First-principles data

| Crystal | Symmetry | Functional | r2SCAN high-frequency relative permittivity | experiment |
|---|---|---|---|---|
| GaRhO<sub>3</sub> | R3m | r2SCAN meta-GGA | 6.29 | - |
| stibioclaudetite (SbAsO<sub>3</sub>) | - | r2SCAN meta-GGA | 4.22 | - |
| Ca<sub>2</sub>TiO<sub>4</sub> | Pmc2<sub>1</sub> | r2SCAN meta-GGA | 4.61 | - |
| defect chalcopyrite HgGa<sub>2</sub>Se<sub>4</sub> | - | r2SCAN meta-GGA | 7.54 | - |
| CsBa<sub>2</sub>LuS<sub>4</sub> | Cmmm | r2SCAN meta-GGA | 4.61 | - |
| Ca<sub>3</sub>(SeO<sub>3</sub>)<sub>2</sub>Cl<sub>2</sub> | C2/m | r2SCAN meta-GGA | 2.91 | - |
| LiVO<sub>3</sub> | R3c | r2SCAN meta-GGA | 5.45 | - |
| KYO<sub>2</sub> | R-3m | r2SCAN meta-GGA | 3.34 | - |
| NaTl<sub>2</sub>GaF<sub>6</sub> | Fm-3m | r2SCAN meta-GGA | 2.89 | - |
| LiAuTe | Cmcm | r2SCAN meta-GGA | 6.43 | - |
| ordered Ba<sub>0.5</sub>Sr<sub>0.5</sub>TiO<sub>3</sub> | Cm | r2SCAN meta-GGA | 5.51 | Ba0.5Sr0.5TiO3 (alloy, Pm-3m): electronic permittivity = 5.43 (298 K, square of refractive index, film deposited at 25% OMR, refractive index squared) |
| tetragonal RbLi2AcF6 (rubidium lithium actinium fluoride) | P4/mmm, No. 123 | r2SCAN meta-GGA | 2.40 | - |
| PbCd(CO<sub>3</sub>)<sub>2</sub> | R-3 | r2SCAN meta-GGA | 3.43 | - |
| LiBr<sub>2</sub> | I4/mmm | r2SCAN meta-GGA | 3.25 | - |
| demicheleite-(I) (BiSI) | - | r2SCAN meta-GGA | 8.66 | - |
| Tl3AsSe3 | R3m | r2SCAN meta-GGA | 10.58 | - |
| Li<sub>2</sub>ZnCl<sub>4</sub> | Pmn2<sub>1</sub> | r2SCAN meta-GGA | 2.62 | - |
| Tl2Ba3I8 | C2 | r2SCAN meta-GGA | 4.32 | - |
| Cs<sub>4</sub>HfSiP<sub>4</sub> | C2 | r2SCAN meta-GGA | 5.34 | - |
| half-Heusler LiZnSb | - | r2SCAN meta-GGA | 14.59 | - |
| Cs<sub>2</sub>BeSiS<sub>4</sub> | C2 | r2SCAN meta-GGA | 3.48 | - |
| Sr<sub>3</sub>CaNb<sub>2</sub>O<sub>9</sub> | P-3c1 | r2SCAN meta-GGA | 4.18 | - |
| scheelite-type LiBiF<sub>4</sub> | - | r2SCAN meta-GGA | 2.77 | - |
| RbK3S3Cl2 | Pmn21 | r2SCAN meta-GGA | 3.08 | - |
| Cs<sub>2</sub>GeF<sub>6</sub> | Fm-3m | r2SCAN meta-GGA | 1.96 | - |
| CdSeO4 | Pmn21 | r2SCAN meta-GGA | 3.35 | - |
| ZnInPS | Pmn21 | r2SCAN meta-GGA | 7.38 | - |
| Na<sub>2</sub>CdSnO<sub>4</sub> | P2/m | r2SCAN meta-GGA | 3.61 | - |
| CsSbO<sub>2</sub> | C2/c | r2SCAN meta-GGA | 3.36 | - |
| SrCu2O2 | I41/amd | r2SCAN meta-GGA | 5.62 | - |
| ScOI | P4/nmm | r2SCAN meta-GGA | 5.36 | - |
| CuZn<sub>4</sub>PS<sub>3</sub> | P3m1 | r2SCAN meta-GGA | 7.72 | - |